| crystal | space group | case | method | remark | result |
|---|---|---|---|---|---|
| SnGe3Se3Te | Pm | -1.5% biaxial strain in the (001) plane | hybrid DFT (HSE06) | - | computed band gap 0.6 eV |
| Al6CuRu2 | C2/m, monoclinic | +1.5% shear strain between [010] and [100] | DFT (r2SCAN) | - | density of states within about 0.2 eV of the Fermi level 0.190 states/eV per atom; energy relative to the unstrained cell 1.339 meV/atom; shear stress 2.089 GPa |
| MoW2NbS8 | P3m1, trigonal | +1.6% biaxial strain in the (0001) plane | DFT (LDA) | doubtful | density of states within about 0.4 eV of the Fermi level 0.190 states/eV per atom |
| NiPtGe | Pm, monoclinic | - | WC | - | density of states within about 0.2 eV of the Fermi level 0.276 states/eV per atom |
| LiSbSe2 | Pmmn | - | DFT (r2SCAN) | - | density 5.092 g/cm³; mean distance to the nearest neighbour 2.749 Å |
| GaAlAg2Te4 | I-4, tetragonal | - | DFT (LDA) | - | formation energy -0.3 eV per atom |
| GeGa3SbS7 | P3m1 | - | rVV10 | - | density 4.153 g/cm³; mean distance to the nearest neighbour 2.545 Å; lattice constant a 3.718 Å; lattice constant c 20.97 Å; mean distance from the Ga site to its 6 nearest neighbours 2.581 Å |
| Se (selenium) | C2/m, monoclinic | - | r2SCAN+D3(BJ) | doubtful | density of states within about 0.2 eV of the Fermi level 0.126 states/eV per atom |
| MoV2NbSe6 | R3, rhombohedral | - | RPBE | doubtful: it includes the strain energy of another functional's geometry | formation energy -0.5 eV per atom |
| SnSiO4 | C2/m, monoclinic | -1% biaxial strain in the (100) plane | DFT (PBEsol) | - | lattice constant a 12.14 Å; lattice constant b 5.747 Å; lattice constant c 8.050 Å; density 3.081 g/cm³; mean distance to the nearest neighbour 1.695 Å; shortest distance from Sn to its first shell of neighbours 1.914 Å |
| InAgO | Pma2 | -0.8% uniaxial strain along [010] | rev-vdW-DF2 | - | volume 19 Å³ per atom |
| Cd2ZnS2Se | P3m1 | - | PET-OMat-S (machine-learned potential) | - | volume 25 Å³ per atom |
| Al3Ga2InP6 | Cm, monoclinic | - | HSE06@PBE | - | computed band gap 2.2 eV |
| BaAl2HfO6 | P4/mmm | at 2.5 GPa | optB86b-vdW | doubtful | hole mass (harmonic mean over directions) 1.899 m_e |
| MgSr | Pm-3m, cubic | - | PBE+SOC | - | density of states within about 0.2 eV of the Fermi level 0.909 states/eV per atom; mean Fermi velocity 4.627 10⁵ m/s |
| ZrHfSr2O6 | P4/mmm, tetragonal | - | HSE06@PBE | - | computed band gap 5.3 eV |